Simulation summary

With phonons at Γ and the response to a field (r2SCAN+rVV10), we obtain for Ge4SbTe4 [P3m1, no. 156] (temperature: 300, bands: hse06, carriers: electrons, doping: 19) a static dielectric constant used in AMSET of 83.0 and an effective polar phonon frequency in energy units of 18 meV.
Calculations on TlInS2 [R-3m, no. 166] (temperature: 600, bands: hse06, carriers: electrons, doping: 19) with phonons at Γ and the response to a field (r2SCAN) yield a static dielectric constant used in AMSET of 40.3 and an effective polar phonon frequency in energy units of 25 meV.
Calculations on LaScTe3 [Pnma, no. 62] (temperature: 600, bands: hse06, carriers: electrons, doping: 19) with phonons at Γ and the response to a field (r2SCAN) yield a static dielectric constant used in AMSET of 23.5 and an effective polar phonon frequency in energy units of 23 meV.
With phonons at Γ and the response to a field (r2SCAN+D4), we obtain for BiScTe3 [C2/c, no. 15] (temperature: 600, bands: hse06, carriers: holes, doping: 19) a static dielectric constant used in AMSET of 45.0 and an effective polar phonon frequency in energy units of 15 meV.
With phonons at Γ and the response to a field (r2SCAN), we obtain for GeO [P212121, no. 19] a static dielectric constant used in AMSET of 13.5 and an effective polar phonon frequency in energy units of 65 meV.
With phonons at Γ and the response to a field (r2SCAN), we obtain for AgAs2 [Pca21, no. 29] a static dielectric constant used in AMSET of 16.5 and an effective polar phonon frequency in energy units of 11 meV.
With phonons at Γ and the response to a field (r2SCAN), we obtain for Tl2ZnSiTe4 [I-42m, no. 121] (temperature: 900, bands: hse06, carriers: holes, doping: 19) a static dielectric constant used in AMSET of 32.4 and an effective polar phonon frequency in energy units of 8 meV.
Calculations on Ge4Te3Se [R3m, no. 160] (temperature: 900, bands: hse06, carriers: electrons, doping: 19) with phonons at Γ and the response to a field (r2SCAN+rVV10) yield a static dielectric constant used in AMSET of 82.0 and an effective polar phonon frequency in energy units of 20 meV.
Calculations on CsGaP2 [Cmme] with phonons at Γ and the response to a field (r2SCAN) yield a static dielectric constant used in AMSET of 10.5 and an effective polar phonon frequency in energy units of 16 meV.
Calculations on LiBaH3 [Pm-3m] (temperature: 900, bands: hse06, carriers: holes, doping: 19) with phonons at Γ and the response to a field (r2SCAN) yield a static dielectric constant used in AMSET of 13.7 and an effective polar phonon frequency in energy units of 116 meV.
Calculations on Ag2InAlTe4 [I-4, no. 82] (temperature: 600, bands: hse06, carriers: holes, doping: 19) with phonons at Γ and the response to a field (r2SCAN) yield a static dielectric constant used in AMSET of 10.8 and an effective polar phonon frequency in energy units of 21 meV.
With phonons at Γ and the response to a field (r2SCAN), we obtain for Cu2SiTe3 [Pnma, no. 62] (temperature: 900, bands: hse06, carriers: holes, doping: 19) a static dielectric constant used in AMSET of 14.2 and an effective polar phonon frequency in energy units of 26 meV.
Calculations on Mg3BiSb5 [I212121] (temperature: 900, carriers: electrons, doping: 19) with phonons at Γ and the response to a field (r2SCAN+rVV10) yield a static dielectric constant used in AMSET of 19.3 and an effective polar phonon frequency in energy units of 17 meV.
Calculations on GeSiBr [P-3m1] (temperature: 300, bands: hse06, carriers: electrons, doping: 19) with phonons at Γ and the response to a field (r2SCAN+rVV10) yield a static dielectric constant used in AMSET of 8.5 and an effective polar phonon frequency in energy units of 9 meV.
Calculations on In4Ga3N7 [P31, no. 144] (temperature: 600, bands: hse06, carriers: holes, doping: 19) with phonons at Γ and the response to a field (r2SCAN) yield a static dielectric constant used in AMSET of 12.6 and an effective polar phonon frequency in energy units of 77 meV.
Calculations on Sc3InS6 [R3, no. 146] with phonons at Γ and the response to a field (r2SCAN) yield a static dielectric constant used in AMSET of 20.8 and an effective polar phonon frequency in energy units of 43 meV.